DFT results

| formula | symmetry | system | method | remark | result | experiment |
|---|---|---|---|---|---|---|
| In3 Sc3 Se8 Zr1 | No. 166 | - | HSEsol | - | computed smallest valence-to-conduction band gap at the same k-point 0.442 eV | - |
| CdI2-type SiS2 | - | +1.5% uniaxial strain along [11-20] | r2SCAN+rVV10 | - | computed smallest valence-to-conduction band gap at the same k-point 2.267 eV | - |
| Rb2Li4PSb | Pmm2 | on the lattice of Cs2Li4PSb | HISS+SOC | - | computed smallest valence-to-conduction band gap at the same k-point 1.090 eV | - |
| S2 Zr1 | No. 186 | - | LDA | - | computed smallest valence-to-conduction band gap at the same k-point 1.407 eV | - |
| Ag3 Au1 Ca4 P4 | No. 44 | - | HSE06 | - | computed smallest valence-to-conduction band gap at the same k-point 0.413 eV | - |
| Ge1 H3 K1 | No. 160 | - | PBEsol | - | computed smallest valence-to-conduction band gap at the same k-point 1.760 eV | - |
| zincblende ZnS | No. 216 | +2% biaxial strain in the (110) plane | DD-PBE0 | - | computed smallest valence-to-conduction band gap at the same k-point 3.129 eV | unstrained ZnS (sphalerite, F-43m): band gap 3.6 eV (at Γ) |
| As2 Ba1 Ge1 O8 | No. 12 | - | N12-SX | - | computed smallest valence-to-conduction band gap at the same k-point 5.382 eV | - |
| InAl2BN4 | P-42m | +3.6% uniaxial strain along [001], other dimensions held | HSE06 | - | computed smallest valence-to-conduction band gap at the same k-point 3.246 eV | - |
| Cd1 H5 Rb3 | No. 140 | - | mBEEF | - | computed smallest valence-to-conduction band gap at the same k-point 4.001 eV | - |
| MgSc2HfN4 | P2/m | +3% uniaxial strain along [100] | r2SCAN | doubtful: the gap is so narrow that the bands may be crossed or inverted | computed smallest valence-to-conduction band gap at the same k-point 0.087 eV | - |
| F6 P1 Tl1 | No. 148 | - | HSE06 | - | computed smallest valence-to-conduction band gap at the same k-point 7.568 eV; harmonic average of the effective mass of holes over crystal directions 2.682 m_e; Voigt–Reuss–Hill shear modulus 4.93 GPa; Young's modulus (Voigt–Reuss–Hill average) 13.04 GPa; C11 18.80 GPa; C12 7.21 GPa | - |